Simulation summary

Pb₂CdZnSe₄ in Pm, No. 6; B1WC; theoretical E_gap: 2.0 eV
CuFe₃PtNi in Pmm2, No. 25, at 2.5 GPa; DFT-PBEsol; theoretical E_gap: 0.0 eV
SrPb₃Zr₂S₄Te₄ in Amm2, No. 38; DFT-r2SCAN; theoretical E_gap: 0.5 eV
TlCu3Se2 in C2/m, -1.5% biaxial strain in the (001) plane; r²SCAN50 (remark: doubtful); theoretical E_gap: 3.2 eV